Simulation summary

With PBEsol ΔSCF on r²SCAN+rVV10 geometries, we obtain for a surface Ir atom (bonded to 9 Ir, and to O of the adsorbate; level with the adsorbate-free surface's top heavy atom; one of 2 alike) beside intact adsorbed Si(OEt)4 on bare Ir(111) (coverage 0.98 per nm²) (remark: its lab check passed, but had no case like this) an Ir 4f7/2 BE (vs. EF, one-point calibration to experiment) of 60.49 eV and an EB(Ir 4f7/2) − EB(substrate Ir 4f7/2) of -0.32 eV.